DFT-HSE06 run on magnesium cadmium zinc telluride (Mg3Cd2ZnTe6) in P-4m2, No. 115 finished: formation energy = -0.81 eV per atom
AM05 run on Mg3La4Ag in P4/mmm (remark: doubtful: it includes the strain energy of another functional's geometry) finished: formation energy = -0.11 eV per atom
WC run on intermetallic VAu6Zn in P4/mmm, No. 123 (remark: doubtful: it includes the strain energy of another functional's geometry) finished: formation energy = -0.04 eV per atom
PET-OMAD-S (machine-learned potential) run on magnesium cadmium zinc sulfide (Mg2CdZnS4) in P3m1, No. 156, P3m1 ordered phase, 30% dissimilar pairs finished: formation energy = -1.06 eV per atom
optPBE-vdW run on cerium copper rhodium boride (Ce2CuRh5B2) in I4/mmm, No. 139 (remark: doubtful: it includes the strain energy of another functional's geometry) finished: formation energy = -0.58 eV per atom
DFT-r2SCAN run on PbHg4Se2Te3 in I-4m2, No. 119 finished: formation energy = -0.20 eV per atom
RPA@r²SCAN run on intermetallic TiTa6Nb2 in P-3m1, No. 164 finished: formation energy = 0.03 eV per atom
r²SCAN+D3(BJ) run on hafnium zirconium tin sulfide (Hf2ZrSnS8) in C2/m, No. 12 finished: formation energy = -1.51 eV per atom
r²SCAN+rVV10 run on intermetallic CoNi8CuSn2 in P3m1, No. 156 finished: formation energy = 0.01 eV per atom
DFT-HSE06 run on intermetallic FeIrNi6 in P4/mmm, No. 123 (remark: doubtful) finished: formation energy = -0.12 eV per atom
DFT-HSE06 run on Ba2PBr in R-3m, No. 166 finished: formation energy = -1.78 eV per atom
DFT-r2SCAN run on gold aluminum selenide (AuAlSe2) in I-42d, No. 122 finished: formation energy = -0.57 eV per atom